DFT results

Within ωB97X-D3(BJ), the initial complex formed between MoOCl$_3$ and SiF$_2$ in the gas phase en route to the insertion product MoO(SiClF$_2$)Cl$_2$ (doublet state) is found to have a molar entropy at 298 K and 1 bar referenced to the isolated reactants of -176.7 J/(mol K), a Mo···F separation in the additional bonding contact between the reactants of 2.14 Å, a Mayer bond order for the additional inter-reactant Mo-F bond of 0.29, a total Hirshfeld charge of the reactant 1 fragment of 0.04 e and an integrated spin density on the atoms of reactant 1 of 0.98.
The band of the rock of CH3 bonded to Si (mixed with the antisymmetric Si-C stretch of CH3 bonded to Si; the 3rd highest in wavenumber of 3 such; 2 modes per cell) at the reacting site after the step O-H* + SiMe3(NMe2) → O-SiMe3* + HNMe2 on hydroxylated alpha-Al$_2$O$_3$ (1$\bar{1}$02) carrying 4.1 × 10¹⁴ terminal and 4.1 × 10¹⁴ bridging OH per cm² (simulation cell of 1.2 nm²) was studied in r²SCAN+rVV10 (remark: the product may have lower forms), where its contribution of the assigned motion to the band equals 75 %.
the second transition state in the aqueous oxidation of the Si-H bond of SiH3-H by ClO⁻ (3 further explicit waters, etchant at 1 mol/L, multistep oxidation; at this point: H-O forms, Si-H breaks and O-Cl breaks) was studied in ωB97M-V/SMD//B3LYP-D4, where its bond order (Wiberg) of the Si–H linkage to the departing fragment equals 0.63, its intrinsic atomic orbital (IAO) charge on the Si center equals 0.76 e and its IAO charge on the leaving H equals -0.12 e.
The complex formed by a Ge-on-Y substitution and a Hf-on-Y substitution (Ge$_{Y}$–Hf$_{Y}$) in cubic Y$_2$O$_3$ (charge -1, spin 1/2, on the Y site with 6 O at a mean 2.28 Å and the Y site with 6 O at a mean 2.28 Å, about C1 symmetry, nucleus: O with 1 Hf at 2.05 Å and 2 Y at 2.26 to 2.27 Å, 3.18 Å from the atom with the most spin) was studied in r²SCAN on HSE06 geometries, where its local spin population from Voronoi analysis equals 0.025 electrons.
The band of the Si-O stretch of OH bonded to Mg and Si (one mode per cell) at the reacting site after the step Mg-O-H* + Hf(NMe2)4 → Mg-O-Hf(NMe2)3* + HNMe2 (earlier: MgCp2 binds at O-H and loses Cp as CpH, then H2O replaces the grafted group's Cp with OH, releasing CpH) on α-cristobalite SiO$_2$(101) surface with 4.9 single silanol groups per nm² (simulation cell of 1.6 nm²) was studied in r²SCAN+rVV10 (remark: not checked against measurements; the product may have lower forms), where its absolute IR intensity A per cell (E-field perpendicular to the surface) equals 64 km/mol.
Within LAK on r²SCAN geometries, a Ga atom (bonded to 4 O; 3.63 Å from the defect) at an O vacancy (charge +2; the missing O was bonded to 2 Ga; nearest metals Ga at 2.2 Å, Ga at 2.7 Å, Ga at 2.9 Å, In at 3.4 Å and In at 3.5 Å) in amorphous InGaO_x (In/Ga = 1/2) (remark: such values missed their lab check; a learned potential made the glass) is found to have a ⁷¹Ga QCC (C_Q) of 21.1 MHz.
Within RPBE//rev-vdW-DF2, the reaction CH3CHCH2* → CH2CHCH2* + H* on Rh(100) is found to have an activation barrier relative to the adsorbed reactant of 0.31 eV and an E$_{TS}$ − E(gas-phase reactant) of -0.10 eV.
Within LAK on r²SCAN geometries, a Zn atom (bonded to 4 O; 2.70 Å from the defect) at an O vacancy (charge 0; the missing O was bonded to 4 Zn; nearest metals Zn at 1.6 Å, Zn at 1.8 Å, Zn at 1.8 Å, Zn at 2.2 Å and Zn at 2.7 Å) in amorphous InZnO_x (In/Zn = 1/5) (remark: such values missed their lab check; a learned potential made the glass; it may ionize in a larger cell) is found to have a C_Q (e²qQ/h) of ⁶⁷Zn of 8.3 MHz.